Simulation summary

With r2SCAN+rVV10, we obtain for Mg/Si co-substituted wurtzite Al$_{0.75}$Sc$_{0.25}$N with cation-site fractions of 4.17% Mg and 4.17% Si (0 GPa, Al$_{32}$Sc$_{12}$Si$_2$Mg$_2$N$_{48}$ quasirandom supercell, single configuration) (remark: this method missed its lab check) a squared thickness-mode coupling factor k_t² of 16.2 %. Calculations on Sc-doped wurtzite GaN (25% of cations replaced), dopants in full columns along [0001] (Ga$_{36}$Sc$_{12}$N$_{48}$ supercell, zero stress) with r2SCAN+rVV10 (remark: not checked against measurements) yield a squared thickness-mode coupling factor k_t² of 6.0 %. Calculations on wurtzite GaN with Sc on 8.33% of the cation sites ((0001) film at 0% biaxial strain, one quasi-random Ga44Sc4N48 cell) with r²SCAN (remark: not checked against measurements) yield a squared thickness-mode coupling factor k_t² of 2.4 %. With LDA, we obtain for wurtzite AlN with Mg on 12.5% of the cation sites and Ge on 12.5% of the cation sites (stress-free, one quasi-random Al36Mg6Ge6N48 cell) (remark: the same calculation in r2SCAN+rVV10 missed its lab check) a squared thickness-mode coupling factor k_t² of 7.4 %. Calculations on wurtzite AlN with Mg on 16.7% of the cation sites and Zr on 16.7% of the cation sites ((0001) film at +1% biaxial strain, one quasi-random Al32Mg8Zr8N48 cell) with LDA (remark: the same calculation in r2SCAN+rVV10 missed its lab check) yield a squared thickness-mode coupling factor k_t² of 27.1 %. With LDA, we obtain for Be/Sn co-substituted wurtzite AlN with cation-site fractions of 25% Be and 25% Sn (0 GPa, Al$_{24}$Be$_{12}$Sn$_{12}$N$_{48}$ quasirandom supercell, single configuration) (remark: the same calculation in r2SCAN+rVV10 missed its lab check) a squared thickness-mode coupling factor k_t² of 7.7 %. Calculations on wurtzite AlN with Ca on 16.7% of the cation sites and Ti on 16.7% of the cation sites ((0001) film at +3% biaxial strain, one quasi-random Al32Ca8Ti8N48 cell) with LDA (remark: the same calculation in r2SCAN+rVV10 missed its lab check) yield a squared thickness-mode coupling factor k_t² of 24.6 %. With LDA, we obtain for Zn/Zr co-substituted wurtzite GaN with cation-site fractions of 16.7% Zn and 16.7% Zr ((0001) film, 0% biaxial strain, one Ga$_{32}$Zn$_8$Zr$_8$N$_{48}$ SQS) (remark: not checked against measurements) a squared thickness-mode coupling factor k_t² of 9.2 %. Calculations on Mg/Hf co-substituted wurtzite GaN with cation-site fractions of 8.33% Mg and 8.33% Hf ((0001) film, +2% biaxial strain, one Ga$_{40}$Mg$_4$Hf$_4$N$_{48}$ SQS) with GGA-PBEsol (remark: not checked against measurements) yield a squared thickness-mode coupling factor k_t² of 7.1 %. Calculations on titanium-doped wurtzite ZnO (4.17% of the cation sites) with 4.17% compensating cation vacancies (0 GPa, Zn$_{44}$Ti$_2$O$_{48}$ quasirandom supercell, single configuration) with r²SCAN (remark: not checked against measurements) yield a squared thickness-mode coupling factor k_t² of 9.2 %. With HSE, we obtain for Mg/Mo co-substituted wurtzite AlN with cation-site fractions of 25% Mg and 8.33% Mo (0 GPa, Al$_{32}$Mg$_{12}$Mo$_4$N$_{48}$ quasirandom supercell, single configuration) (remark: the same calculation in r2SCAN+rVV10 missed its lab check) a squared thickness-mode coupling factor k_t² of 10.5 %. With LDA, we obtain for wurtzite Al$_{0.67}$Sc$_{0.33}$N doped with 16.7% Ga on the cation sites ((0001) film, 0% biaxial strain, one Al$_{24}$Sc$_{16}$Ga$_8$N$_{48}$ SQS) (remark: the same calculation in r2SCAN+rVV10 missed its lab check) a squared thickness-mode coupling factor k_t² of 21.7 %.